Simulation summary

Q: What does DFT-r2SCAN give for B1 N1 in #6 (temperature: 300, grain: 20)?
A: The mean lattice thermal conductivity with one isotope of each element at 300 K by the Boltzmann equation in r2SCAN is 85.38 W/(m K), the share of the heat-carrying phonons' scattering that is by four-phonon collisions at 300 K by the Boltzmann equation in r2SCAN is 8.0 % and the free path beyond which half of the heat is carried at 300 K by the Boltzmann equation in r2SCAN is 38.2 nm.

Task: estimate the r²SCAN+rVV10 result for Nb1 Re1 S6 W1 in #1 (temperature: 300).
Answer: mean lattice thermal conductivity with one isotope of each element at 300 K by the Boltzmann equation in r2SCAN 56.47 W/(m K), share of the heat-carrying phonons' scattering that is by four-phonon collisions at 300 K by the Boltzmann equation in r2SCAN 2.8 % and free path beyond which half of the heat is carried at 300 K by the Boltzmann equation in r2SCAN 210.1 nm

Q: What does DFT-r2SCAN give for Mg3 Mn2 Mo7 N14 O1 Zn3 in #156 (temperature: 300) (remark: without scattering by spins)?
A: The mean lattice thermal conductivity with one isotope of each element at 300 K by the Boltzmann equation in r2SCAN is 20.78 W/(m K).

Q: What does DFT-r2SCAN give for Bi1 Ca4 La1 O12 Ta2 in #4 (temperature: 300)?
A: The mean lattice thermal conductivity with one isotope of each element at 300 K by the Boltzmann equation in r2SCAN is 1.76 W/(m K), the share of the heat-carrying phonons' scattering that is by four-phonon collisions at 300 K by the Boltzmann equation in r2SCAN is 11.6 % and the free path beyond which half of the heat is carried at 300 K by the Boltzmann equation in r2SCAN is 27.3 nm.

Q: What does DFT-r2SCAN give for La1 O4 Ta1 in #13 (temperature: 300)?
A: The mean lattice thermal conductivity with one isotope of each element at 300 K by the Boltzmann equation in r2SCAN is 2.50 W/(m K), the share of the heat-carrying phonons' scattering that is by four-phonon collisions at 300 K by the Boltzmann equation in r2SCAN is 8.8 % and the free path beyond which half of the heat is carried at 300 K by the Boltzmann equation in r2SCAN is 6.0 nm.

Q: What does DFT-r2SCAN give for La2Si7C5N4F2 in Cmc21 (temperature: 300)?
A: The mean lattice thermal conductivity with one isotope of each element at 300 K by the Boltzmann equation in r2SCAN is 10.68 W/(m K), the share of the heat-carrying phonons' scattering that is by four-phonon collisions at 300 K by the Boltzmann equation in r2SCAN is 5.1 % and the free path beyond which half of the heat is carried at 300 K by the Boltzmann equation in r2SCAN is 16.5 nm.

Q: What does r²SCAN+rVV10 give for MoBS3 in P-3m1 (temperature: 300)?
A: The mean lattice thermal conductivity with one isotope of each element at 300 K by the Boltzmann equation in r2SCAN is 91.18 W/(m K), the share of the heat-carrying phonons' scattering that is by four-phonon collisions at 300 K by the Boltzmann equation in r2SCAN is 1.9 % and the free path beyond which half of the heat is carried at 300 K by the Boltzmann equation in r2SCAN is 177.2 nm.

Q: What does DFT-r2SCAN give for LiAlW4Si7N16 in R3m (temperature: 300)?
A: The mean lattice thermal conductivity with one isotope of each element at 300 K by the Boltzmann equation in r2SCAN is 97.37 W/(m K), the share of the heat-carrying phonons' scattering that is by four-phonon collisions at 300 K by the Boltzmann equation in r2SCAN is 1.6 % and the free path beyond which half of the heat is carried at 300 K by the Boltzmann equation in r2SCAN is 300.7 nm.

Q: What does r²SCAN+rVV10 give for Cl2 Mg1 P2 Si2 in #166 (temperature: 300)?
A: The mean lattice thermal conductivity with one isotope of each element at 300 K by the Boltzmann equation in r2SCAN is 29.87 W/(m K), the share of the heat-carrying phonons' scattering that is by four-phonon collisions at 300 K by the Boltzmann equation in r2SCAN is 9.0 % and the free path beyond which half of the heat is carried at 300 K by the Boltzmann equation in r2SCAN is 108.0 nm.

Q: What does r²SCAN+rVV10 give for Ga1 O2 Rb1 in #61 (temperature: 300)?
A: The mean lattice thermal conductivity with one isotope of each element at 300 K by the Boltzmann equation in r2SCAN is 1.30 W/(m K), the share of the heat-carrying phonons' scattering that is by four-phonon collisions at 300 K by the Boltzmann equation in r2SCAN is 27.5 % and the free path beyond which half of the heat is carried at 300 K by the Boltzmann equation in r2SCAN is 9.0 nm.

Q: What does DFT-r2SCAN give for rhombohedral CuScO2 (temperature: 300)?
A: The mean lattice thermal conductivity with one isotope of each element at 300 K by the Boltzmann equation in r2SCAN is 22.99 W/(m K), the share of the heat-carrying phonons' scattering that is by four-phonon collisions at 300 K by the Boltzmann equation in r2SCAN is 18.5 %, the free path beyond which half of the heat is carried at 300 K by the Boltzmann equation in r2SCAN is 83.1 nm, the lattice thermal conductivity along a at 300 K by the Boltzmann equation in r2SCAN is 18.99 W/(m K) and the lattice thermal conductivity along b at 300 K by the Boltzmann equation in r2SCAN is 18.99 W/(m K).

Task: estimate the r²SCAN+rVV10 result for O8 S6 Si4 W3 in #189 (temperature: 300).
Answer: mean lattice thermal conductivity with one isotope of each element at 300 K by the Boltzmann equation in r2SCAN 57.28 W/(m K), share of the heat-carrying phonons' scattering that is by four-phonon collisions at 300 K by the Boltzmann equation in r2SCAN 7.2 % and free path beyond which half of the heat is carried at 300 K by the Boltzmann equation in r2SCAN 170.8 nm

Task: estimate the DFT-r2SCAN result for Li2Si13C13 in R3m (temperature: 300).
Answer: mean lattice thermal conductivity with one isotope of each element at 300 K by the Boltzmann equation in r2SCAN 99.65 W/(m K), share of the heat-carrying phonons' scattering that is by four-phonon collisions at 300 K by the Boltzmann equation in r2SCAN 12.9 % and free path beyond which half of the heat is carried at 300 K by the Boltzmann equation in r2SCAN 86.4 nm

Q: What does DFT-r2SCAN give for As1 Pt6 S11 in #10 (remark: without scattering by electrons)?
A: The mean lattice thermal conductivity with one isotope of each element at 300 K by the Boltzmann equation in r2SCAN is 30.81 W/(m K).

Task: estimate the DFT-r2SCAN result for Al5 O18 Rh1 Te3 in #35 (temperature: 300).
Answer: mean lattice thermal conductivity with one isotope of each element at 300 K by the Boltzmann equation in r2SCAN 24.10 W/(m K), share of the heat-carrying phonons' scattering that is by four-phonon collisions at 300 K by the Boltzmann equation in r2SCAN 1.9 % and free path beyond which half of the heat is carried at 300 K by the Boltzmann equation in r2SCAN 106.5 nm

Q: What does DFT-r2SCAN give for Au1 Cu1 Si1 Te3 in #9 (temperature: 300)?
A: The mean lattice thermal conductivity with one isotope of each element at 300 K by the Boltzmann equation in r2SCAN is 0.59 W/(m K), the share of the heat-carrying phonons' scattering that is by four-phonon collisions at 300 K by the Boltzmann equation in r2SCAN is 24.6 % and the free path beyond which half of the heat is carried at 300 K by the Boltzmann equation in r2SCAN is 69.9 nm.

Task: estimate the r²SCAN+rVV10 result for ordered W0.5Mo0.5S2 in #160 (temperature: 300).
Answer: mean lattice thermal conductivity with one isotope of each element at 300 K by the Boltzmann equation in r2SCAN 114.57 W/(m K), share of the heat-carrying phonons' scattering that is by four-phonon collisions at 300 K by the Boltzmann equation in r2SCAN 4.0 %, free path beyond which half of the heat is carried at 300 K by the Boltzmann equation in r2SCAN 218.9 nm and rise in the lattice thermal conductivity in r2SCAN with dispersion forces at 300 K with one isotope of each element 24.5 %

Task: estimate the DFT-r2SCAN result for KNaLiP7 in Pbca (temperature: 300).
Answer: mean lattice thermal conductivity with one isotope of each element at 300 K by the Boltzmann equation in r2SCAN 0.33 W/(m K), share of the heat-carrying phonons' scattering that is by four-phonon collisions at 300 K by the Boltzmann equation in r2SCAN 28.0 % and free path beyond which half of the heat is carried at 300 K by the Boltzmann equation in r2SCAN 3.5 nm

Q: What does r²SCAN+rVV10 give for ordered WSe1.5S0.5 in #160 (temperature: 300)?
A: The mean lattice thermal conductivity with one isotope of each element at 300 K by the Boltzmann equation in r2SCAN is 56.84 W/(m K), the share of the heat-carrying phonons' scattering that is by four-phonon collisions at 300 K by the Boltzmann equation in r2SCAN is 2.9 % and the free path beyond which half of the heat is carried at 300 K by the Boltzmann equation in r2SCAN is 216.3 nm.

Task: estimate the DFT-r2SCAN result for Mg18 O19 in #164 (temperature: 300).
Answer: mean lattice thermal conductivity with one isotope of each element at 300 K by the Boltzmann equation in r2SCAN 33.63 W/(m K), share of the heat-carrying phonons' scattering that is by four-phonon collisions at 300 K by the Boltzmann equation in r2SCAN 10.7 % and free path beyond which half of the heat is carried at 300 K by the Boltzmann equation in r2SCAN 24.6 nm

Q: What does DFT-r2SCAN give for Be2 Hg1 S4 Zn1 in #121 (temperature: 300)?
A: The mean lattice thermal conductivity with one isotope of each element at 300 K by the Boltzmann equation in r2SCAN is 6.50 W/(m K), the share of the heat-carrying phonons' scattering that is by four-phonon collisions at 300 K by the Boltzmann equation in r2SCAN is 13.9 % and the free path beyond which half of the heat is carried at 300 K by the Boltzmann equation in r2SCAN is 42.6 nm.

Q: What does r²SCAN+rVV10 give for Ge1 Mn3 O14 Tb4 in #166 (temperature: 300) (remark: without scattering by spins)?
A: The mean lattice thermal conductivity with one isotope of each element at 300 K by the Boltzmann equation in r2SCAN is 4.90 W/(m K).

Q: What does DFT-r2SCAN give for Lu3O4F in C2/m (temperature: 300)?
A: The mean lattice thermal conductivity with one isotope of each element at 300 K by the Boltzmann equation in r2SCAN is 2.11 W/(m K), the share of the heat-carrying phonons' scattering that is by four-phonon collisions at 300 K by the Boltzmann equation in r2SCAN is 11.9 % and the free path beyond which half of the heat is carried at 300 K by the Boltzmann equation in r2SCAN is 13.0 nm.

Task: estimate the DFT-r2SCAN result for P2 Si7 Zn1 in #115 (temperature: 300, grain: 20).
Answer: mean lattice thermal conductivity with one isotope of each element at 300 K by the Boltzmann equation in r2SCAN 37.60 W/(m K), share of the heat-carrying phonons' scattering that is by four-phonon collisions at 300 K by the Boltzmann equation in r2SCAN 5.6 % and free path beyond which half of the heat is carried at 300 K by the Boltzmann equation in r2SCAN 129.3 nm

Task: estimate the r²SCAN+rVV10 result for In4 S3 in #58 (temperature: 300).
Answer: mean lattice thermal conductivity with one isotope of each element at 300 K by the Boltzmann equation in r2SCAN 0.85 W/(m K), share of the heat-carrying phonons' scattering that is by four-phonon collisions at 300 K by the Boltzmann equation in r2SCAN 16.3 % and free path beyond which half of the heat is carried at 300 K by the Boltzmann equation in r2SCAN 17.2 nm

Q: What does r²SCAN+rVV10 give for B2 O1 S2 in #160 (temperature: 300)?
A: The mean lattice thermal conductivity with one isotope of each element at 300 K by the Boltzmann equation in r2SCAN is 47.63 W/(m K), the share of the heat-carrying phonons' scattering that is by four-phonon collisions at 300 K by the Boltzmann equation in r2SCAN is 11.0 % and the free path beyond which half of the heat is carried at 300 K by the Boltzmann equation in r2SCAN is 113.7 nm.

Q: What does r²SCAN+rVV10 give for Be2 Ge1 Te3 in #160 (temperature: 300)?
A: The mean lattice thermal conductivity with one isotope of each element at 300 K by the Boltzmann equation in r2SCAN is 6.64 W/(m K), the share of the heat-carrying phonons' scattering that is by four-phonon collisions at 300 K by the Boltzmann equation in r2SCAN is 14.3 % and the free path beyond which half of the heat is carried at 300 K by the Boltzmann equation in r2SCAN is 27.4 nm.

Task: estimate the DFT-r2SCAN result for Ag1 Au2 Cu1 Si2 Te8 Zn2 in #81 (temperature: 300).
Answer: mean lattice thermal conductivity with one isotope of each element at 300 K by the Boltzmann equation in r2SCAN 0.59 W/(m K), share of the heat-carrying phonons' scattering that is by four-phonon collisions at 300 K by the Boltzmann equation in r2SCAN 22.8 % and free path beyond which half of the heat is carried at 300 K by the Boltzmann equation in r2SCAN 30.1 nm

Q: What does DFT-r2SCAN give for Na2TaNbO4 in P-6m2 (temperature: 300)?
A: The mean lattice thermal conductivity with one isotope of each element at 300 K by the Boltzmann equation in r2SCAN is 32.27 W/(m K), the share of the heat-carrying phonons' scattering that is by four-phonon collisions at 300 K by the Boltzmann equation in r2SCAN is 5.0 % and the free path beyond which half of the heat is carried at 300 K by the Boltzmann equation in r2SCAN is 55.3 nm.

Q: What does r²SCAN+rVV10 give for B2 S4 W1 in #160 (temperature: 300)?
A: The mean lattice thermal conductivity with one isotope of each element at 300 K by the Boltzmann equation in r2SCAN is 158.31 W/(m K), the share of the heat-carrying phonons' scattering that is by four-phonon collisions at 300 K by the Boltzmann equation in r2SCAN is 4.0 % and the free path beyond which half of the heat is carried at 300 K by the Boltzmann equation in r2SCAN is 304.5 nm.

Q: What does DFT-r2SCAN give for Li16BeCl18 in C222 (temperature: 300)?
A: The mean lattice thermal conductivity with one isotope of each element at 300 K by the Boltzmann equation in r2SCAN is 5.07 W/(m K), the share of the heat-carrying phonons' scattering that is by four-phonon collisions at 300 K by the Boltzmann equation in r2SCAN is 21.0 % and the free path beyond which half of the heat is carried at 300 K by the Boltzmann equation in r2SCAN is 24.1 nm.

Q: What does DFT-r2SCAN give for Cu1 Lu1 Pb1 S1 Se2 in #62 (temperature: 300)?
A: The mean lattice thermal conductivity with one isotope of each element at 300 K by the Boltzmann equation in r2SCAN is 0.57 W/(m K), the share of the heat-carrying phonons' scattering that is by four-phonon collisions at 300 K by the Boltzmann equation in r2SCAN is 23.0 % and the free path beyond which half of the heat is carried at 300 K by the Boltzmann equation in r2SCAN is 2.4 nm.